Calculated properties

crystal & space group & system & functional & remark & surface energy γ [J/m²] & experiment \\
\hline
face-centered cubic Al (110) & - & 9.9 Å thick layer & PET-MAD-S 1.6 (machine-learned potential) & - & 1.13 & Al (fcc, Fm-3m): mean surface energy = 1.1 J/m² \\
cesium bismuth fluoride (CsBiF₆) & No. 148 & (112̄0) facet, 4.0 Å thick layer & PBEsol & - & 0.08 & - \\
InGaNAs (112̄0) & No. 160 & 7.4 Å thick layer & PET-MAD-S 1.6 (machine-learned potential) & - & -0.07 & - \\
ordered CdS₀.₅Se₀.₅ (112̄0) & No. 156 & 8.4 Å thick layer & Stillinger-Weber (force field) & - & 0.84 & - \\
Ni4InSb & P-6m2 & (11-20) surface, 8.4 Å film & LDA & - & 1.39 & - \\
Mg4TeSe3 & R3m & (11-20) surface, 10.8 Å film & PET-OMAD-S (machine-learned potential) & - & 0.41 & - \\
cubic SrF2 & Fm-3m & (111) surface, 10.2 Å film & PBE & - & 0.34 & surface energy = 0.356 J/m² (single crystal, (111) face, cleavage) \\
Co-Ni-Al compound CoNi₂Al₃ & No. 65 & (100) facet, 6.1 Å thick layer & MEAM (force field) & - & 1.65 & - \\
L10 MnGa (110) & - & 5.8 Å thick layer & r2SCAN & doubtful: it includes the strain energy of another functional's geometry & 1.20 & - \\
Cd₂HgS₂Te (112̄0) & No. 156 & 6.4 Å thick layer & PBE & doubtful: it includes the strain energy of another functional's geometry & 0.22 & - \\
ordered Mg₀.₅Zn₀.₅O (112̄0) & No. 156 & 9.9 Å thick layer & PET-MAD-S 1.6 (machine-learned potential) & - & 1.35 & - \\
ordered Cd₀.₅Hg₀.₅S (100) & No. 31 & 6.2 Å thick layer & RPBE & doubtful: it includes the strain energy of another functional's geometry & 0.13 & - \\
tin platinum sulfide (SnPtS₄) & No. 74 & (110) facet, 5.1 Å thick layer & PBEsol & - & 0.60 & - \\
MnP & Pnma & (001) surface, 11.6 Å film & PBEsol & - & 2.46 & - \\
L12 LaPd₃ (111) & No. 221 & 4.9 Å thick layer & SevenNet-0 (machine-learned potential) & - & 0.94 & - \\
ordered Mg₀.₅Zn₀.₅ (001) & No. 12 & 13.8 Å thick layer & PET-MAD-S 1.6 (machine-learned potential) & - & 0.88 & - \\
SnGe₂STe₂ (010) & No. 8 & 4.2 Å thick layer & PET-OMat-S (machine-learned potential) & - & 0.18 & - \\
eta-AuSn₄ (001) & No. 68 & 6.7 Å thick layer & MACE-MPA-0 (machine-learned potential) & - & 0.37 & - \\
In₃NAs₂ (100) & No. 44 & 4.0 Å thick layer & WC & - & 0.51 & - \\
Cd₃SeTe₂ (010) & No. 44 & 20.6 Å thick layer & PET-MAD-S 1.6 (machine-learned potential) & - & 0.28 & - \\
cubic AlN (110) & No. 216 & 4.7 Å thick layer & PBE+D3(BJ) & doubtful: it includes the strain energy of another functional's geometry & 2.70 & - \\
Pd-Ni compound Pd₃Ni & No. 15 & (001) facet, 6.6 Å thick layer & MACE-MPA-0 (machine-learned potential) & - & 1.41 & - \\
FeSi-type PtGa (001) & - & 7.5 Å thick layer & PBE & - & 0.97 & - \\
rock-salt NaF (001) & - & 4.7 Å thick layer & PW91 & - & 0.27 & - \\